formula; symmetry; functional; remark; result
In1 Se3 Y4; I4/mmm; PET-MAD-S 1.6 (machine-learned potential); -; "single-crystal elastic constant C44 21.59 GPa; isotropic Poisson ratio (VRH) 0.291; aggregate compressional wave velocity VP 4.596 km s⁻¹; polycrystalline transverse sound velocity 2.493 km s⁻¹; Debye temperature from elastic wave velocities 279.7 K"
Pt8Ge; I4/mmm; PET-MAD-S 1.6 (machine-learned potential); -; "single-crystal elastic constant C44 45.71 GPa; isotropic Poisson ratio (VRH) 0.435; aggregate compressional wave velocity VP 3.521 km s⁻¹; polycrystalline transverse sound velocity 1.194 km s⁻¹; Debye temperature from elastic wave velocities 163.1 K"
Ag1 Cu2 P1 Se4; I-42m; SevenNet-l3i5 (machine-learned potential); -; "single-crystal elastic constant C44 17.67 GPa; isotropic Poisson ratio (VRH) 0.381; aggregate compressional wave velocity VP 3.771 km s⁻¹; polycrystalline transverse sound velocity 1.656 km s⁻¹; Debye temperature from elastic wave velocities 197.7 K"
Hg1 S1 Sn1; P3m1; PBEsol; doubtful: it relaxed to a cell whose proportions differ from the given one's by over 8%; "single-crystal elastic constant C44 15.17 GPa; isotropic Poisson ratio (VRH) 0.327; aggregate compressional wave velocity VP 2.317 km s⁻¹; polycrystalline transverse sound velocity 1.175 km s⁻¹; Debye temperature from elastic wave velocities 134.2 K"
Ag1 Pd2 Y4; R-3m; PET-OMat-S (machine-learned potential); -; "single-crystal elastic constant C44 25.40 GPa; isotropic Poisson ratio (VRH) 0.368; aggregate compressional wave velocity VP 3.793 km s⁻¹; polycrystalline transverse sound velocity 1.734 km s⁻¹; Debye temperature from elastic wave velocities 199.1 K"
Zr2TiN; P63/mmc; PET-OMat-S (machine-learned potential); -; "single-crystal elastic constant C44 44.67 GPa; isotropic Poisson ratio (VRH) 0.281; aggregate compressional wave velocity VP 5.810 km s⁻¹; polycrystalline transverse sound velocity 3.208 km s⁻¹; Debye temperature from elastic wave velocities 414.4 K"
Ir7 Ru9; P3m1; SevenNet-0 (machine-learned potential); -; "single-crystal elastic constant C44 48.76 GPa; isotropic Poisson ratio (VRH) 0.424"
Ni5Au4; I4/mmm; MACE-MPA-0 (machine-learned potential); -; "single-crystal elastic constant C44 74.15 GPa; frequency of the highest optical mode at Γ in the computed cell 211.2 cm⁻¹; isotropic Poisson ratio (VRH) 0.348; aggregate compressional wave velocity VP 3.944 km s⁻¹; polycrystalline transverse sound velocity 1.902 km s⁻¹; Debye temperature from elastic wave velocities 263.3 K"
Al2 Te3; R-3; r2SCAN; -; "single-crystal elastic constant C44 16.81 GPa; isotropic Poisson ratio (VRH) 0.260; aggregate compressional wave velocity VP 3.779 km s⁻¹; polycrystalline transverse sound velocity 2.153 km s⁻¹; Debye temperature from elastic wave velocities 236.0 K"
Hf5 Ru4 Zn1; P4/mmm; MACE-MPA-0 (machine-learned potential); -; "single-crystal elastic constant C44 72.41 GPa; isotropic Poisson ratio (VRH) 0.308; aggregate compressional wave velocity VP 4.551 km s⁻¹; polycrystalline transverse sound velocity 2.396 km s⁻¹; Debye temperature from elastic wave velocities 308.5 K"
Ca2 Cu1 Mg2; R-3m; SevenNet-0 (machine-learned potential); -; "single-crystal elastic constant C44 9.49 GPa; isotropic Poisson ratio (VRH) 0.331; aggregate compressional wave velocity VP 4.488 km s⁻¹; polycrystalline transverse sound velocity 2.258 km s⁻¹; Debye temperature from elastic wave velocities 255.3 K"
C3 Ca3 Se1; P-6m2; MACE-MPA-0 (machine-learned potential); -; "single-crystal elastic constant C44 34.09 GPa; isotropic Poisson ratio (VRH) 0.287; aggregate compressional wave velocity VP 5.951 km s⁻¹; polycrystalline transverse sound velocity 3.250 km s⁻¹; Debye temperature from elastic wave velocities 403.9 K"
Ge8 Mo1 Ru6 W1; R3; MACE-MPA-0 (machine-learned potential); -; "single-crystal elastic constant C44 74.15 GPa; frequency of the highest optical mode at Γ in the computed cell 266.2 cm⁻¹; ΔH_mix relative to WRu3Ge4 (R3) and MoRu3Ge4 (R3) -1.449 meV atom⁻¹; isotropic Poisson ratio (VRH) 0.291; aggregate compressional wave velocity VP 5.266 km s⁻¹; polycrystalline transverse sound velocity 2.859 km s⁻¹"
Ru1 Sb2 Y1; P4/nmm; PET-MAD-S 1.6 (machine-learned potential); -; "single-crystal elastic constant C44 36.06 GPa; isotropic Poisson ratio (VRH) 0.288; aggregate compressional wave velocity VP 4.226 km s⁻¹; polycrystalline transverse sound velocity 2.305 km s⁻¹; Debye temperature from elastic wave velocities 269.3 K"
I6 K1 La1 Li1 Na1; R3; MACE-MPA-0 (machine-learned potential); -; "single-crystal elastic constant C44 4.67 GPa; frequency of the highest optical mode at Γ in the computed cell 163.1 cm⁻¹; ΔH_mix relative to KNa2LaI6 (R3) and KLi2LaI6 (R3) -0.879 meV atom⁻¹; isotropic Poisson ratio (VRH) 0.328; aggregate compressional wave velocity VP 2.259 km s⁻¹; polycrystalline transverse sound velocity 1.144 km s⁻¹"
Cd4FeOSe4; I-4; CHGNet 0.3.0 (machine-learned potential); -; "single-crystal elastic constant C44 11.95 GPa; isotropic Poisson ratio (VRH) 0.413; aggregate compressional wave velocity VP 3.380 km s⁻¹; polycrystalline transverse sound velocity 1.299 km s⁻¹; Debye temperature from elastic wave velocities 149.3 K"
Cu2 Ga2 Y1; P4/nmm; PET-OMat-S (machine-learned potential); -; "single-crystal elastic constant C44 41.86 GPa; isotropic Poisson ratio (VRH) 0.335; aggregate compressional wave velocity VP 4.455 km s⁻¹; polycrystalline transverse sound velocity 2.220 km s⁻¹; Debye temperature from elastic wave velocities 287.4 K"
Y4SeS2; R-3m; PET-OMAD-S (machine-learned potential); -; "single-crystal elastic constant C44 47.94 GPa; isotropic Poisson ratio (VRH) 0.277; aggregate compressional wave velocity VP 4.938 km s⁻¹; polycrystalline transverse sound velocity 2.742 km s⁻¹; Debye temperature from elastic wave velocities 319.1 K"
Cs2TcBr4I2; I4/mmm; PET-OMAD-S (machine-learned potential); -; "single-crystal elastic constant C44 10.49 GPa; isotropic Poisson ratio (VRH) 0.301; aggregate compressional wave velocity VP 2.087 km s⁻¹; polycrystalline transverse sound velocity 1.113 km s⁻¹; Debye temperature from elastic wave velocities 114.5 K"
Cd2HgO3; R-3m; MACE-MPA-0 (machine-learned potential); -; "single-crystal elastic constant C44 6.85 GPa; isotropic Poisson ratio (VRH) 0.409"
Nb1 Zn3 Zr4; P4/mmm; SevenNet-0 (machine-learned potential); doubtful: it relaxed to a cell whose proportions differ from the given one's by over 8%; "single-crystal elastic constant C44 19.75 GPa; isotropic Poisson ratio (VRH) 0.448"
C4 Si1 Ta1 Ti2; P3m1; MACE-MPA-0 (machine-learned potential); -; "single-crystal elastic constant C44 50.31 GPa; isotropic Poisson ratio (VRH) 0.339; aggregate compressional wave velocity VP 6.523 km s⁻¹; polycrystalline transverse sound velocity 3.221 km s⁻¹; Debye temperature from elastic wave velocities 460.9 K"
AgSbF4; P4/mmm; WC; -; "single-crystal elastic constant C44 17.38 GPa; isotropic Poisson ratio (VRH) 0.367; aggregate compressional wave velocity VP 4.497 km s⁻¹; polycrystalline transverse sound velocity 2.062 km s⁻¹; Debye temperature from elastic wave velocities 283.0 K"
Au6 Ba1 Sr2; P6/mmm; PET-OMat-S (machine-learned potential); -; "single-crystal elastic constant C44 16.84 GPa; isotropic Poisson ratio (VRH) 0.354; aggregate compressional wave velocity VP 2.548 km s⁻¹; polycrystalline transverse sound velocity 1.210 km s⁻¹; Debye temperature from elastic wave velocities 134.3 K"